{"formula": "Y2Sc4Sn3O2", "sg": "I4/mmm", "case": "As substituting for Sn (8-fold site), 1 in 9", "xc": "DFT-LDA", "remark": "doubtful: it includes the strain energy of another functional's geometry", "substitution energy [eV]": -1.4}
{"formula": "Ta2WSe4Te2", "sg": "P3m1", "case": "point defect P_Te (site 1 of 2), 1 in 8", "xc": "hybrid DFT (HSE06)", "remark": "doubtful: it includes the strain energy of another functional's geometry", "substitution energy [eV]": 0.3}
{"formula": "LaMn2SiN", "sg": "Cmcm", "case": "point defect Fe_Mn, 1 in 12", "xc": "DFT (r2SCAN)", "remark": "not the ground state; doubtful: it includes the strain energy of another functional's geometry", "substitution energy [eV]": 0.4}
{"formula": "GaAl5As3Sb3", "sg": "P3m1", "case": "point defect P_As (next to 1 Al and 3 Ga), 1 in 12", "xc": "DFT (r2SCAN)", "substitution energy [eV]": 0.1}
{"formula": "SrGaSi", "sg": "I41md", "case": "Y substituting for Sr, 1 in 10", "xc": "hybrid DFT (HSE06)", "substitution energy [eV]": -0.8}
{"formula": "Nb6IrSn", "sg": "Pm-3", "case": "point defect Zn_Sn, 1 in 4", "xc": "vdW-DF3-opt2", "remark": "doubtful: it includes the strain energy of another functional's geometry", "substitution energy [eV]": 0.1}
{"formula": "Pt2CuAl2", "sg": "P4/mbm", "case": "Fe substituting for Pt, 1 in 12", "xc": "DFT (PBEsol)", "substitution energy [eV]": 1.7}
{"formula": "Y5Sb3", "sg": "P63/mcm", "case": "In substituting for Sb, 1 in 12", "xc": "AM05", "remark": "doubtful: it includes the strain energy of another functional's geometry", "substitution energy [eV]": 1.5}
{"formula": "Nb3GaC", "sg": "Cmcm", "case": "Hf substituting for Nb (14-fold site), 1 in 18", "xc": "DFT (PBEsol)", "substitution energy [eV]": -0.2}
{"formula": "Bi2Te3-type In2Te3", "sg": "R-3m", "case": "Se substituting for Te (6-fold site), 1 in 21", "xc": "HSE06+D3(BJ)", "substitution energy [eV]": -0.2}
{"formula": "CaRuFeSi2", "sg": "I-4m2", "case": "point defect Co_Fe, 1 in 5", "xc": "MACE-MPA-0 (machine-learned potential)", "substitution energy [eV]": -0.5}
{"formula": "fergusonite LuNbO4", "sg": "C2/c", "case": "Ag substituting for Nb, 1 in 4", "xc": "r2SCAN+D3(BJ)-ATM", "substitution energy [eV]": 13.2}
{"formula": "NbMo2SiC4", "sg": "P3m1", "case": "point defect Ge_C (next to 3 Nb and 1 Si), 1 in 16", "xc": "PET-OMAD-S (machine-learned potential)", "substitution energy [eV]": 1.3}
{"formula": "Cu3VSe4", "sg": "P-43m", "case": "Zn substituting for Cu, 1 in 12", "xc": "DFT (PBEsol)", "substitution energy [eV]": 0.3}
{"formula": "alpha-stannous sulfide", "case": "point defect Br_S, 1 in 16", "xc": "PET-MAD-S 1.6 (machine-learned potential)", "substitution energy [eV]": 0.1}
{"formula": "CsSnSb", "sg": "P63mc", "case": "Bi substituting for Sb, 1 in 8", "xc": "MACE-MPA-0 (machine-learned potential)", "substitution energy [eV]": 0.2}